Computed values

Compound & Symmetry & Case & Theory & Remark & Result \\
\hline
Mo$_{2}$Se$_{3}$Te & P3m1 & $\mathrm{As_{Te}}$, 1/4 substitution & PBE+D3(BJ) & doubtful: the moment doesn't fit the electron count, so bands are partly filled on this k-mesh & net spin magnetic moment per cell 0.727 μB; highest spin magnetic moment among all atomic sites 0.103 μB \\
InGaTe2 & P-6m2 & Hg substituting for In, 1 in 8 & DFT-LDA & doubtful & net spin magnetic moment per cell 0.000 μB; highest spin magnetic moment among all atomic sites 0.000 μB \\
SrWO$_{4}$ & C2/c & $\mathrm{Nb_{W}}$, 1/4 substitution & GGA-PBE & - & net spin magnetic moment per cell 1 μB; highest spin magnetic moment among all atomic sites 0.203 μB \\
Cs$_{2}$Mg$_{2}$Br$_{3}$I$_{3}$ & P$\bar{6}$m2 & neutral $\mathrm{V_{Mg}}$, 30 atoms per supercell & LAK & - & net spin magnetic moment per cell 2 μB; highest spin magnetic moment among all atomic sites 0.335 μB \\
Sc$_{3}$Al$_{2}$N$_{5}$ & R$\bar{3}$m & $\mathrm{Mg_{Al}}$, 25% Mg substitution & GGA-PBEsol & doubtful & net spin magnetic moment per cell 0.000 μB; highest spin magnetic moment among all atomic sites 0.000 μB \\
2H-MoS$_{2}$ & - & $\mathrm{Sc_{Mo}}$, doped at 1 in 8, biaxially strained by +0.75% in the (0001) plane & GGA-PBE & doubtful & net spin magnetic moment per cell 0.114 μB; highest spin magnetic moment among all atomic sites 0.025 μB \\
c-BAs & - & $\mathrm{Sn_{As}}$, 1/27 substitution & mBJ & doubtful: the moment doesn't fit the electron count, so bands are partly filled on this k-mesh & net spin magnetic moment per cell 0.738 μB; highest spin magnetic moment among all atomic sites 0.130 μB \\
InVO$_{3}$ & R32 & $\mathrm{F_{O}}$ (2-fold site), 16.7% F substitution & HSE06 hybrid DFT & - & net spin magnetic moment per cell 5 μB; highest spin magnetic moment among all atomic sites 1.857 μB \\
Hf$_{2}$GeSiO$_{8}$ & I$\bar{4}$ & neutral $\mathrm{V_{Hf}}$ (site 1 of 2), 24 atoms per supercell & GGA-PBEsol & - & net spin magnetic moment per cell 4 μB; highest spin magnetic moment among all atomic sites 0.619 μB \\
CsRbO2 & Imm2 & neutral Rb vacancy, 32-atom cell & RPBE & doubtful & net spin magnetic moment per cell 0.904 μB \\
beta-Ge$_{3}$N$_{4}$ & - & neutral $\mathrm{Ge_{i}}$, 28 atoms per supercell & DFT-LDA & - & net spin magnetic moment per cell 0.000 μB; highest spin magnetic moment among all atomic sites 0.000 μB \\
xenotime YPO$_{4}$ & I4$_{1}$/amd & $\mathrm{F_{O}}$, 1/24 substitution & DFT-LDA & - & net spin magnetic moment per cell 1 μB; highest spin magnetic moment among all atomic sites 0.502 μB \\
ilmenite-type MnSnO$_{3}$ & - & $\mathrm{Nb_{Sn}}$, 1/8 substitution & r²SCAN+rVV10 & doubtful & net spin magnetic moment per cell 0.926 μB \\
ZrTiSn$_{2}$S$_{8}$ & P3m1 & $\mathrm{Ga_{Sn}}$ (site 2 of 2), 1/6 substitution & DFT-LDA & doubtful: the moment doesn't fit the electron count, so bands are partly filled on this k-mesh & net spin magnetic moment per cell 0.736 μB; highest spin magnetic moment among all atomic sites 0.100 μB \\
GaSe & P$\bar{6}$m2 & neutral $\mathrm{F_{i}}$, 32 atoms per supercell & rSCAN & doubtful & net spin magnetic moment per cell 0.222 μB; highest spin magnetic moment among all atomic sites 0.019 μB \\
W$_{2}$SSe$_{3}$ & C2/m & $\mathrm{Cl_{Se}}$ (site 2 of 3), 16.7% Cl substitution & GGA-PBE & doubtful & net spin magnetic moment per cell 0.082 μB; highest spin magnetic moment among all atomic sites 0.048 μB \\
In2Si25C27 & Imm2 & middle pair & HSE06 hybrid DFT & doubtful & net spin magnetic moment per cell 2 μB \\
TiPN3 & Amm2 & C substituting for N (next to 1 P), 1 in 18 & r2SCAN meta-GGA & - & net spin magnetic moment per cell 1 μB; highest spin magnetic moment among all atomic sites 0.293 μB \\
MgHfN$_{2}$ & I$\bar{4}$2d & $\mathrm{Al_{Hf}}$, 1/8 substitution & GGA-PBE & - & net spin magnetic moment per cell 0.998 μB; highest spin magnetic moment among all atomic sites 0.118 μB \\
InGaAl2N4 & #6 & neutral indium vacancy defect, 32-atom host supercell & GGA-PBEsol & - & net spin magnetic moment per cell 3 μB; highest spin magnetic moment among all atomic sites 0.435 μB \\
Hf$_{2}$TiVO$_{8}$ & P2/m & neutral $\mathrm{Vac_{O}}$ (next to 1 Hf and 2 V), 24 atoms per supercell & GGA-PBE & - & net spin magnetic moment per cell 4 μB; highest spin magnetic moment among all atomic sites 1.219 μB \\
NiCO3 & R-3c & neutral Ni vacancy, 30-atom cell & r2SCAN meta-GGA & - & net spin magnetic moment per cell 0.000 μB; highest spin magnetic moment among all atomic sites 1.762 μB \\
SiGe$_{5}$N$_{8}$ & Pm & neutral $\mathrm{V_{Ge}}$ (site 3 of 5), 28 atoms per supercell & GGA-PBE & - & net spin magnetic moment per cell 4.001 μB; highest spin magnetic moment among all atomic sites 0.604 μB \\
orthorhombic CaCl$_{2}$ & Pnnm & $\mathrm{Sb_{Ca}}$, 25% Sb substitution & PBEsol+D3(BJ) & - & net spin magnetic moment per cell 1 μB; highest spin magnetic moment among all atomic sites 0.346 μB \\
HfVO$_{4}$ & Pmn2$_{1}$ & $\mathrm{Bi_{V}}$, 1/4 substitution & GGA-PBE & - & net spin magnetic moment per cell 2 μB; highest spin magnetic moment among all atomic sites 0.727 μB \\
Cs$_{2}$AgCrCl$_{6}$ & P$\bar{3}$m1 & neutral $\mathrm{Cs_{i}}$, 30 atoms per supercell & GGA-PBE & - & net spin magnetic moment per cell 10 μB; highest spin magnetic moment among all atomic sites 3.597 μB \\
Ga4As3P & P-43m & neutral H interstitial, 32-atom cell & PW91 & doubtful & net spin magnetic moment per cell 0.182 μB; highest spin magnetic moment among all atomic sites 0.026 μB \\
MoSeTe & P3m1 & $\mathrm{Nb_{Mo}}$ (site 2 of 4), 8.33% Nb substitution & rev-vdW-DF2 & doubtful & net spin magnetic moment per cell 0.301 μB; highest spin magnetic moment among all atomic sites 0.083 μB \\
InAlSb$_{2}$ & Cm & neutral $\mathrm{V_{Sb}}$ (site 2 of 6), 36 atoms per supercell & GGA-PBEsol & doubtful & net spin magnetic moment per cell 0.219 μB; highest spin magnetic moment among all atomic sites 0.010 μB \\
Ge7Si3 & Cm & neutral Ge vacancy (site 1 of 7), 30-atom cell & GGA-PBE & - & net spin magnetic moment per cell 0.084 μB; highest spin magnetic moment among all atomic sites 0.017 μB \\
HfZr$_{2}$GeO$_{8}$ & Pm & $\mathrm{Sc_{Zr}}$ (site 1 of 2), 1/4 substitution & GGA-PBE & - & net spin magnetic moment per cell 1 μB; highest spin magnetic moment among all atomic sites 0.277 μB \\
Pb$_{5}$Sn$_{3}$Se$_{8}$ & P2/m & neutral $\mathrm{Se_{Pb}}$ (site 3 of 3), 32 atoms per supercell & GGA-PBEsol & doubtful & net spin magnetic moment per cell 0.246 μB; highest spin magnetic moment among all atomic sites 0.068 μB \\